Calculated properties

With PBEsol, we obtain for a neutral silicon vacancy (VSi) (next to 4 Si) in ordered Sn₀.₂₅Si₀.₇₅ [P3m1] (36-atom simulation cell, Si-rich chemical potentials) (remark: doubtful) a defect formation energy of 0.8 eV. Calculations on MoTi₃N₂ [Imm2] with PBEsol yield a density of states within about 0.2 eV of the Fermi level of 0.697 states/eV per atom. Calculations on CaMgSnPBr3 [Pmmm] with SCAN yield a volume of 28 Å³/atom. With BLYP+D3, we obtain for zinc monoarsenide(010) [Pbca] (11.0 Å thin film) an ionization energy of 4.5 eV. With PBEsol, we obtain for Sn₆Cu₂Au₃Co [P3̄m1] (remark: without LO-TO splitting) a top optical phonon of 263 cm-1. Calculations on a neutral hydrogen interstitial (Hᵢ) in Ag₂Na [Fd3̄m] (24-atom simulation cell, Ag-rich chemical potentials) with PET-OMat-S (machine-learned potential) yield a defect formation energy of 0.6 eV. Calculations on SiGe₃P₄Br₄ [C2] with PET-MAD-S 1.6 (machine-learned potential) (remark: doubtful: it includes the strain energy of another functional's geometry) yield an energy of formation of 0.0 eV/atom. Calculations on carbon replacing nitrogen (CN) in Sc₃NSe₃ [P6̄2m] (25% C substitution) with PBEsol yield a density of states within about 0.4 eV of the Fermi level of 0.173 states/eV per atom.